DFT results

Cs₂AgCl [No. 63], (0 0 1) face, 4.9 Å film by HSE06 (remark: doubtful: it includes the strain energy of another functional's geometry) -> surface energy 0.14 J/m²
CoO [No. 186], (101̄0) face, 14.9 Å film by r2SCAN (remark: not the ground state; doubtful: it includes the strain energy of another functional's geometry) -> surface energy -0.57 J/m²
Ag₇Cu₃ [No. 123], (1 1 0) face, 6.0 Å film by r2SCAN -> surface energy 1.13 J/m²
La₈Al₂Ge [No. 12], (0 0 1) face, 13.4 Å film by MACE-MPA-0 (machine-learned potential) -> surface energy 0.81 J/m²
B19 TiPd, (1 0 0) face, 11.3 Å film by HSE12s (remark: doubtful: it includes the strain energy of another functional's geometry) -> surface energy 1.85 J/m²
HgGa₂Se₂ [No. 12], (0 1 0) face, 7.5 Å film by TM (remark: doubtful: it includes the strain energy of another functional's geometry) -> surface energy 0.54 J/m²
ZrPtGe [No. 186], (112̄0) face, 6.4 Å film by r2SCAN -> surface energy 2.04 J/m²
Pd2B [Pnnm], (001) surface, 7.8 Å film by PBEsol -> surface energy 2.18 J/m²
NiAl₂ [No. 71], (1 0 0) face, 7.8 Å film by PBEsol -> surface energy 1.64 J/m²
AuCu3-type TmPt₃, (1 1 1) face, 4.7 Å film by r2SCAN -> surface energy 1.52 J/m²
Hf₄CN [No. 109], (1 1 0) face, 5.3 Å film by HSE06 (remark: doubtful: it includes the strain energy of another functional's geometry) -> surface energy 2.59 J/m²
Li2CaAg2As2 [R-3m], (10-11) surface, 7.5 Å film by HISS (remark: doubtful: it includes the strain energy of another functional's geometry) -> surface energy 0.76 J/m²
MoNiAu2 [P4mm], (110) surface, 3.9 Å film by PBEsol -> surface energy 1.82 J/m²
LaIrAl₂ [No. 160], (112̄0) face, 8.7 Å film by vdW-DF (remark: doubtful: it includes the strain energy of another functional's geometry) -> surface energy 1.24 J/m²
YScCu₂O₄ [No. 164], (112̄0) face, 5.0 Å film by r2SCAN -> surface energy 1.16 J/m²
Au₃InSb₂ [No. 139], (0 0 1) face, 8.6 Å film by SOGGA (remark: doubtful: it includes the strain energy of another functional's geometry) -> surface energy 0.35 J/m²
CsK₂AsO₄ [No. 121], (1 0 0) face, 12.7 Å film by HSE03 (remark: doubtful: it includes the strain energy of another functional's geometry) -> surface energy 0.30 J/m²
WAlN₂ [No. 156], (112̄0) face, 6.0 Å film by PET-OMAD-S (machine-learned potential) -> surface energy 1.79 J/m²
LaCoAl [Pbcm], (100) surface, 5.6 Å film by r2SCAN -> surface energy 0.64 J/m²
SrPt₂In₃ [No. 63], (1 1 0) face, 13.5 Å film by PBEsol -> surface energy 0.92 J/m²
Ba₂Sr₃Pd [No. 71], (1 0 0) face, 11.0 Å film by HSEsol (remark: doubtful: it includes the strain energy of another functional's geometry) -> surface energy 0.47 J/m²
MgZn₂Al₂ [No. 139], (1 0 0) face, 7.7 Å film by HSE06 (remark: doubtful: it includes the strain energy of another functional's geometry) -> surface energy 1.06 J/m²
RuRh₅Al₆ [No. 71], (0 0 1) face, 12.6 Å film by r2SCAN+D3(BJ)-ATM -> surface energy 2.49 J/m²
Ca2MgRh2 [P4/mbm], (100) surface, 13.9 Å film by r2SCAN+rVV10 (remark: doubtful: it includes the strain energy of another functional's geometry) -> surface energy 1.29 J/m²
Sc5ZrRh4 [P4/mmm], (110) surface, 9.0 Å film by LDA (remark: doubtful: it includes the strain energy of another functional's geometry) -> surface energy 1.87 J/m²
NbVSb₄ [No. 8], (0 1 0) face, 7.2 Å film by HISS (remark: doubtful: it includes the strain energy of another functional's geometry) -> surface energy 1.35 J/m²
tetragonal HfO₂, (1 0 0) face, 5.3 Å film by PET-OMat-S+D3(BJ) (machine-learned potential) (remark: doubtful: the cell's symmetry or starting geometry may have kept it from a lower structure) -> surface energy 2.11 J/m²
Sc₃CoAl₃Sn₂ [No. 189], (101̄0) face, 6.0 Å film by HSE06 (remark: doubtful: it includes the strain energy of another functional's geometry) -> surface energy 1.16 J/m²
K3BP2 [C2/c], (110) surface, 12.3 Å film by PBEsol -> surface energy 0.25 J/m²
CaPd4Sn2 [I4/mcm], (101) surface, 5.8 Å film by LDA (remark: doubtful: it includes the strain energy of another functional's geometry) -> surface energy 1.36 J/m²
SrIn₂Bi [No. 59], (1 0 0) face, 4.9 Å film by vdW-DF2 (remark: doubtful: it includes the strain energy of another functional's geometry) -> surface energy 0.22 J/m²
MgF2 [Pbcn], (010) surface, 8.3 Å film by PBEsol -> surface energy 0.77 J/m²